{"formula": "V2AlC", "sg": "No. 194", "case": "palladium on the carbon site", "xc": "r²SCAN", "local magnetic moment on Pd [Bohr magnetons]": 0, "Ω_rel [Å³]": 20.3, "nearest Pd–V separation [Å]": 2.23, "nearest Pd–Al separation [Å]": 2.70}
{"formula": "Ti2AlN", "sg": "No. 194", "case": "palladium diffusion via vacancies, substituting for Al, as a complex with a vacant Al site", "xc": "r²SCAN", "μ(Pd) at the transition state [Bohr magnetons]": 0, "relaxation volume at the saddle point [Å³]": 2.5, "d_min(Pd-Ti) at the TS [Å]": 2.81, "d_min(Pd-Al) at the TS [Å]": 2.81}